Simulation summary

normal Si-O bond in the near-interface region of SiO2 on Si-strained Si0.5Ge0.5(001), 0.8 Å into the amorphous SiO2 from interface 1, total charge 0, reaction: Si-O + H2 → Si-H + H-O by r2SCAN+rVV10 + transition-state theory with a kT/h prefactor (remark: one path at one site in one model; not checked against measurements) -> log10 of the zero-point-corrected forward rate per second (at 125 °C) -27.4, log10 of the zero-point-corrected forward rate per second (at 400 °C) -10.7, log10 of the zero-point-corrected reverse rate per second (at 125 °C) 5.4, log10 of the zero-point-corrected reverse rate per second (at 400 °C) 8.7
an O vacancy near the interface of Al2O3 on In0.5Ga0.5As(110), 2.3 Å into the amorphous Al2O3 from interface 1, the upper (110) face of In0.5Ga0.5As against Al2O3, total charge +1, reaction: H in the O vacancy → the vacancy + H on a nearby anion by r2SCAN + transition-state theory with a kT/h prefactor (remark: one path at one site in one model; not checked against measurements) -> log10 of the zero-point-corrected forward rate per second (at 125 °C) -14.2, log10 of the zero-point-corrected forward rate per second (at 400 °C) -2.9, log10 of the zero-point-corrected reverse rate per second (at 125 °C) 3.0, log10 of the zero-point-corrected reverse rate per second (at 400 °C) 7.3